r2SCAN+rVV10 gives Te5 Ti1 (041) (#63) a work function of 4.66 eV.
the study of a defect in HSE06 (with r2SCAN+rVV10's lattice and size correction) predicts that a Ni interstitial in beta-GeSe$_2$ (#14) has a defect's donor level by HSE06, below the conduction-band bottom of 0.61 eV and a defect's deepest level by HSE06, from the nearer band edge of 0.61 eV.
DFT (PBEsol) predicts that Ho1 Mg1 Ni1 (#189) (remark: 4f moments left out) has a magnetic moment of 0.00 μB per atom.
G0W0@r2SCAN predicts that Ba3(PO4)2 (R-3m) (atoms: as cut) has a theoretical band gap by G0W0 of 8.28 eV.
r2SCAN+rVV10 predicts that Ag3BiSe3 (P-31m) has a shear modulus of 18 GPa and a Young's modulus of 50 GPa.
DD-RSH-CAM predicts that S4 Si1 Zn2 (#121) has a theoretical band gap by DD-RSH-CAM of 4.85 eV.
DFT (r2SCAN) predicts that rhombohedral LaAlO$_3$ (#167) has a density of 6.51 g/cm³, an energy above competing phases of -69 meV/atom and a cohesive energy of 6.83 eV/atom. In the lab, it shows a density of 6.51 g/cm³ (rhombohedral perovskite).
DFT (LDA) gives Ag6 Pt1 (#166) (compare: mixture) a volume in LDA of 15.85 Å³ per atom and a formation energy in LDA of 0.041 eV per atom.
r2SCAN+D4 gives Bi3SbSe6 (P21/m) a magnetic moment of 0.00 μB per atom.
hybrid DFT (HSE06) predicts that Bi1 O9 Ta3 (#11) has a theoretical least direct gap of 4.27 eV, a theoretical band gap with spin-orbit coupling of 4.07 eV, a density of 8.82 g/cm³ and an energy above competing phases of 12 meV/atom.
hybrid DFT (HSE06) predicts that Rh2O3(II)-type In$_2$O$_3$ has a complexity factor of the electrons in HSE06 of 1, an electron mass in HSE06, in the lightest direction of 0.20 mₑ, an electron mass in HSE06, in the heaviest direction of 0.21 mₑ, an assured complexity factor of the electrons in HSE06 of 1, an assured density-of-states mass of the electrons in HSE06 of 0.20 mₑ and a least vertical distance from the electrons' band to the next, near its edge, in HSE06, up to 5 eV of 3.80 eV.
DFT (r2SCAN) gives Al1 As1 Hf4 (#97) a magnetic moment of 0.00 μB per atom.